Q: What does LC-ωPBE-D3(BJ)/SMD//B3LYP-D4 with no outer waters give for [Pb(H2O)6]²⁺ + C3H4N2 = [Pb(C3H4N2)(H2O)3]²⁺ + 3 H2O (aqueous) (ligand, in any protonation state: imidazole) (remark: the same calculation in ωB97M-V/SMD missed its lab check; the method's mean absolute error on like measurements is 8.8 log units)?
A: The log10 of the complex formation constant at 25 °C is 5.5.

Task: estimate the B2GP-PLYP-D3(BJ)//ωB97X-D3(BJ) result for the gas-phase ion-pair formation e⁻ + Cu(acac)(SMe2) → Cu(acac)⁻ + Me2S⁺ + e⁻ (acac: acetylacetonato) (remark: not checked against measurements).
Answer: thermochemical threshold at 0 K 9.64 eV

Task: estimate the DFT-r2SCAN result for an In atom (bonded to 6 O; 3.94 Å from the defect) at an O vacancy (charge 0; the missing O was bonded to 2 In and 3 Zn; nearest metals Zn at 1.7 Å, In at 2.0 Å, Zn at 2.2 Å, Zn at 2.6 Å and In at 2.6 Å) in amorphous indium-zinc oxide (1:1 In:Zn) (remark: not checked against measurements; a learned potential made the glass; with the core hole its sign may differ).
Answer: initial-state In 1s core-level binding energy shift relative to the In average in the defect-free film 0.04 eV and initial-state ΔBE(In 1s) vs. the same atom without the defect 0.06 eV

Q: What does CCSD(T)-corrected RPA+rSE//r²SCAN+rVV10 give for amorphous SiO2 bearing 4.1 OH per nm², with adsorbed SiCl4 (molecular adsorbate, areal density 0.69 nm⁻²) (remark: not checked against measurements; one small patch, and a learned potential made the glass; the surface is metastable, as it has a lower form)?
A: The binding energy to the surface (negative if bound) is -0.53 eV.